Simulation summary

As measured, CuInO2 (R-3m) has a = 3.292, c = 17.388 Å (delafossite).
Q: What does HSE06 hybrid DFT give for delafossite CuInO₂?
A: The unit cell dimension a is 3.310 angstrom, the unit-cell parameter c is 17.34 angstrom, the crystal density is 6.368 g cm⁻³, the average nearest-neighbor distance is 1.924 angstrom, the shortest O nearest-neighbour distance is 1.838 angstrom and the longest O bond length in the first coordination shell is 1.838 angstrom.

Task: estimate the r2SCAN meta-GGA result for Zn₂OSe [I4̄2d].
Answer: unit cell dimension a 5.092 angstrom, unit-cell parameter c 10.13 angstrom, crystal density 5.710 g cm⁻³ and average nearest-neighbor distance 2.114 angstrom

Q: What does r2SCAN meta-GGA give for ScInGaN3 [P3m1]?
A: The unit cell dimension a is 3.177 angstrom, the unit-cell parameter c is 7.679 angstrom, the crystal density is 6.715 g cm⁻³, the average nearest-neighbor distance is 2.215 angstrom, the shortest In nearest-neighbour distance is 2.294 angstrom and the longest In bond length in the first coordination shell is 2.312 angstrom.

Experiment gives SnS (Pnma) a density of 5.08 g/cm³ (288 to 298 K).
Task: estimate the r²SCAN+rVV10 result for SnS [Cmc2₁].
Answer: unit cell dimension a 3.980 angstrom, lattice parameter b 11.47 angstrom, unit-cell parameter c 4.327 angstrom, crystal density 5.068 g cm⁻³, average nearest-neighbor distance 2.608 angstrom and shortest Sn nearest-neighbour distance 2.608 angstrom

Q: What does DFT (PBEsol) give for Pb₇S₅SeTe [R3m]?
A: The unit cell dimension a is 4.247 angstrom, the unit-cell parameter c is 72.78 angstrom, the crystal density is 7.962 g cm⁻³ and the average nearest-neighbor distance is 2.981 angstrom.

Task: estimate the HSE06 hybrid DFT result for ordered Ga₀.₆₂₅Al₀.₃₇₅Sb [Amm2].
Answer: unit cell dimension a 4.350 angstrom, lattice parameter b 17.40 angstrom, unit-cell parameter c 12.30 angstrom, crystal density 5.007 g cm⁻³, average nearest-neighbor distance 2.661 angstrom and average distance d_avg from Sb to the 4 nearest atoms 2.664 angstrom

Q: What does r²SCAN+D3(BJ) give for ZrMoS₃Te [P3m1] (at 4 GPa)?
A: The unit cell dimension a is 3.293 angstrom, the unit-cell parameter c is 12.62 angstrom, the crystal density is 5.758 g cm⁻³, the average nearest-neighbor distance is 2.532 angstrom and the average distance from the Zr site to its 3 nearest neighbors is 2.465 angstrom.

Task: estimate the r2SCAN meta-GGA result for BaCuO₂ [Cmcm].
Answer: unit cell dimension a 3.967 angstrom, lattice parameter b 16.46 angstrom, unit-cell parameter c 4.036 angstrom, crystal density 5.870 g cm⁻³ and average nearest-neighbor distance 2.064 angstrom

Q: What does r2SCAN meta-GGA give for CsKSeF₆ [P312]?
A: The unit cell dimension a is 6.323 angstrom, the unit-cell parameter c is 5.876 angstrom, the crystal density is 2.979 g cm⁻³ and the average nearest-neighbor distance is 2.145 angstrom.

As measured, CuF2 (P21/c) has a density of 4.85 g/cm³.
Task: estimate the r²SCAN+D3(BJ) result for CuF2 [Cmce].
Answer: unit cell dimension a 5.150 angstrom, unit-cell parameter c 4.680 angstrom, crystal density 5.027 g cm⁻³, average nearest-neighbor distance 1.898 angstrom and average distance d_avg from Cu to the 4 nearest atoms 1.898 angstrom

Task: estimate the r2SCAN meta-GGA result for InGa₂B₂As₅ [R3m] (at 6 GPa).
Answer: unit cell dimension a 3.728 angstrom, unit-cell parameter c 47.01 angstrom, crystal density 5.727 g cm⁻³, average nearest-neighbor distance 2.211 angstrom, shortest In nearest-neighbour distance 2.479 angstrom and longest In bond length in the first coordination shell 2.535 angstrom

Task: estimate the r2SCAN meta-GGA result for La2AgCuSi2 [P-6m2].
Answer: unit cell dimension a 4.356 angstrom, unit-cell parameter c 8.270 angstrom, crystal density 6.175 g cm⁻³ and average nearest-neighbor distance 2.752 angstrom

Experimentally, ZnGeAs2 (I-42d) has a = 5.67 Å (chalcopyrite, X-ray diffraction) and a density of 5.32 g/cm³ (chalcopyrite).
Q: What does HSE06 hybrid DFT give for chalcopyrite ZnGeAs₂ [I4̄2d]?
A: The unit cell dimension a is 5.701 angstrom, the unit-cell parameter c is 11.22 angstrom, the crystal density is 5.245 g cm⁻³, the average nearest-neighbor distance is 2.449 angstrom, the shortest Zn nearest-neighbour distance is 2.468 angstrom and the longest Zn bond length in the first coordination shell is 2.468 angstrom.

Q: What does r2SCAN meta-GGA give for Ti₃In [Fmmm]?
A: The unit cell dimension a is 5.726 angstrom, the lattice parameter b is 5.729 angstrom, the unit-cell parameter c is 8.780 angstrom, the crystal density is 5.960 g cm⁻³, the average nearest-neighbor distance is 2.863 angstrom and the average distance d_avg from Ti to the 12 nearest atoms is 2.945 angstrom.

Q: What does r2SCAN meta-GGA give for Ti3Fe2Ga [P4/mmm]?
A: The unit cell dimension a is 2.936 angstrom, the unit-cell parameter c is 9.483 angstrom, the crystal density is 6.603 g cm⁻³ and the average nearest-neighbor distance is 2.578 angstrom.

Task: estimate the r2SCAN meta-GGA result for SrCaNI [P6₃mc].
Answer: unit cell dimension a 3.912 angstrom, unit-cell parameter c 15.05 angstrom, crystal density 4.472 g cm⁻³ and average nearest-neighbor distance 2.756 angstrom